Simulation summary

Formula  Symmetry  System  Theory  Remark  Lowest stable charge [e]
zincblende AlP  F-43m  arsenic interstitial (Asᵢ)  r²SCAN with HSE06 band edges  a lower state may be missing  -1
rhombohedral MoS₂  -  chlorine dopant on a sulfur site (Cl(S)), at the 3a Wyckoff position with 3 Mo nearest neighbours, average distance 2.40 Å  HSE06  a charge may not be stable; this method missed its lab check  -1
β-N₄Si₃  P6₃/m  indium dopant on a silicon site (In(Si))  HSE06  a charge may not be stable; a lower state may be missing; the carriers may be the host's own; a further charge may be stable; not checked against measurements  -3
HfO2  Pca21  interstitial Ar  HSE06  the carriers may be the host's own; a lower state may be missing; a further charge may be stable; this method missed its lab check  -2
hexagonal MoTe₂  -  aluminum interstitial (Alᵢ)  DD-RSH-CAM  a lower state may be missing; a further charge may be stable; this method missed its lab check  0.00
2H-WS2  P63/mmc  Mn on W's site  DD-RSH-CAM  a charge may not be stable; this method missed its lab check  -2
ordered Hf₀.₅Zr₀.₅O₂  P-1  tungsten dopant on a zirconium site (W(Zr)), chemically ordered alloy  r²SCAN with HSE06 band edges  a charge may not be stable; the carriers may be the host's own  -2
monoclinic As₂Se₃  -  tantalum interstitial (Taᵢ)  HSE06  a lower state may be missing; a further charge may be stable; this method missed its lab check  -1
zincblende Ge₀.₅Si₀.₅  -  lithium dopant on a germanium site (Li(Ge))  r²SCAN with HSE06 band edges  a charge may not be stable  -2
ordered PbZr₀.₅Ti₀.₅O₃  R3m  niobium dopant on a zirconium site (Nb(Zr))  r²SCAN with HSE06 band edges  the carriers may be the host's own; a charge may not be stable; this method missed its lab check  -1
ordered InAs₀.₂₅P₀.₇₅  P-43m  tungsten interstitial (Wᵢ), chemically ordered alloy  HSE06  a lower state may be missing; a further charge may be stable; this method missed its lab check  0.00
B-O₅Ta₂  C2/c  platinum dopant on a tantalum site (Pt(Ta))  HSE06  a further charge may be stable  -3
2H-MoSe₂  P6₃/mmc  fluorine dopant on a selenium site (F(Se))  r²SCAN+rVV10 with HSE06 band edges  a charge may not be stable; this method missed its lab check  -1
α-GeTe  R3m  ruthenium dopant on a germanium site (Ru(Ge))  r²SCAN+rVV10 with HSE06 band edges  a charge may not be stable; a further charge may be stable; this method missed its lab check  -4
ScAl7N8  Cm  interstitial O, an ordered alloy  r²SCAN with HSE06 band edges  a lower state may be missing  -2
trigonal FOY  -  sulfur dopant on an oxygen site (S(O))  r²SCAN with HSE06 band edges  a further charge may be stable; a charge may not be stable; the carriers may be the host's own  -4
wurtzite GaN  P63mc  interstitial Pt  r²SCAN with HSE06 band edges  a lower state may be missing; a further charge may be stable  0.00
trigonal Te  P3₁21  ruthenium interstitial (Ruᵢ)  r²SCAN+rVV10 with HSE06 band edges  a lower state may be missing; this method missed its lab check  -1
zincblende GaP  F-43m  zinc interstitial (Znᵢ)  HSE06  a lower state may be missing; the guest may have taken a host atom's site; a further charge may be stable; this method missed its lab check  0.00
N₂OSi₂  Cmc2₁  rhodium dopant on a silicon site (Rh(Si))  DD-RSH-CAM  -  -4
α-AlF₃  -  ruthenium interstitial (Ruᵢ)  DD-RSH-CAM  a lower state may be missing; a further charge may be stable; this method missed its lab check  -4
CuAu-ordered Ga₀.₅Al₀.₅As  P-4m2  silicon interstitial (Siᵢ), chemically ordered alloy  HSE06  a further charge may be stable; a lower state may be missing; this method missed its lab check  0.00
wurtzite OZn  -  phosphorus interstitial (Pᵢ)  r²SCAN with HSE06 band edges  a lower state may be missing; a further charge may be stable  0.00
α-OSn  -  tantalum interstitial (Taᵢ)  DD-RSH-CAM  a lower state may be missing; this method missed its lab check  0.00